With SevenNet-0 (machine-learned potential), we obtain for wurtzite CdO (started as Cmc21) an energy relative to the wurtzite structure of 0.000 meV/atom.
With PET-MAD-S 1.6 (machine-learned potential), we obtain for BeTe (P4$_{2}$/mnm, #136) an energy relative to the wurtzite structure of 56.15 meV/atom.
With GFN1-xTB (tight binding), we obtain for GaN (P4$_{2}$/mnm, #136) an energy relative to the wurtzite structure of 45.70 meV/atom.
Calculations on LaN (P6$_{3}$/mmc, #194) with WC (remark: doubtful: it includes the strain energy of another functional's geometry) yield an energy relative to the wurtzite structure of 211.1 meV/atom.
With PET-OMat-S (machine-learned potential), we obtain for zinc-blende BeS (F-43m, #216) an energy relative to the wurtzite structure of -6.86 meV/atom.
Calculations on zinc-blende MgSe with RPA@r2SCAN yield an energy relative to the wurtzite structure of 2.22 meV/atom.